Simulation summary

CsCl-type CsH in Pm-3m, (110) surface, 5.4 Å film; DFT-PBEsol (remark: doubtful: it includes the strain energy of another functional's geometry); surface energy: 0.17 J/m²
NiAl3 in C2/m, (010) surface, 6.9 Å film; WC (remark: doubtful: it includes the strain energy of another functional's geometry); surface energy: 1.43 J/m²
RbK2B2Ta3O12 in Amm2; SevenNet-l3i5+D3(BJ) (machine-learned potential); volume: 13.4 Å³ per atom
Sr2CaHg3 in P-3m1; DFT (LDA); density of states within about 0.4 eV of the Fermi level: 0.641 states/eV per atom
AuBe in P2_13, Ga_Au defect, 1 of 16 replaced; DFT-r2SCAN (remark: doubtful); substitution energy: 0.21 eV
spinel MnRh2O4; HSEsol (remark: not the ground state); net moment: 0.71 μB per atom
InAlO3(11-20) in R3m, 6.5 Å thick film; DFT-r2SCAN; mean distance to the nearest neighbour: 1.872 Å; distance between the film's outermost nuclei: 6.294 Å; shortest distance between two atoms: 1.718 Å
LaAlSi in I4_1md, neutral La_Al defect, 30-atom supercell, referenced to the pure elements; SevenNet-0 (machine-learned potential); defect formation energy: 1.82 eV
Mg2PCl(11-20) in P-6m2, 13.4 Å thick film; HSE06@PBE; ionization potential: 5.44 eV
InGaNAs(11-20) in R3m, 7.4 Å thick film; DFT (LDA) (remark: doubtful: it includes the strain energy of another functional's geometry); surface energy: 0.22 J/m²
Si6GeCSn4 in C2; PET-OMAD-S (machine-learned potential); volume: 22.4 Å³ per atom
ordered GaP0.5As0.5(11-20) in P3m1, 7.8 Å thick film; DFT-PBEsol; surface energy: 0.66 J/m²
GeBi2Te4, Cd substituting for Bi (site 2 of 2) in a sheet, 1 in 8; DFT-r2SCAN (remark: doubtful); work function: 5.14 eV
luzonite-type In0.25Ga0.75P; PET-MAD-S 1.6+D3(BJ) (machine-learned potential); volume: 21.2 Å³ per atom
ordered CuAl0.5Ga0.5S2 in I-4, neutral Al_Ga defect, 32-atom supercell, referenced to the pure elements; DFT-r2SCAN; defect formation energy: -1.05 eV
In2Ga3AlN6 in P3m1, Zn_In defect (site 2 of 2), 1 of 8 replaced; r²SCAN+rVV10; computed widest gap near the Fermi level: 0.918 eV; computed gap between filled and empty levels: 0.000 eV